compound & case & functional & remark & result \\
\hline
a-Si₃N₄ with 4.3 NH₂/nm² and 4.3 NH/nm² & reaction NH2* + BuCCH → C6H9* + NH3 (BuCCH = 1-hexyne), in-plane cell area 1.16 nm² & r2SCAN+rVV10 & not checked against measurements; its edge-sharing tetrahedra may be unusually reactive; one patch of a glass that a learned potential made; the slab has a lower form & energy of the adsorbed products relative to the separated reactants -0.35 eV; reaction energy from the separated reactants to the separated products 0.01 eV; E_des of the gaseous product 0.36 eV \\
SiH₃I* dissociation to SiH₂I* + H* on Si-terminated IrSi(011) (cell axes ordered b < a < c) & - & r2SCAN+rVV10//rev-vdW-DF2 & not checked against measurements & Δ_rE for separately adsorbed species -2.05 eV \\